PET-OMat-S (machine-learned potential) run on BaLi₂ (P6/mmm) finished: Hill-averaged shear modulus G_H = 4.59 GPa, Hill Young's modulus E_H = 11.86 GPa, C11 = 17.56 GPa, C12 = 7.22 GPa, C13 = 8.54 GPa, C33 = 8.63 GPa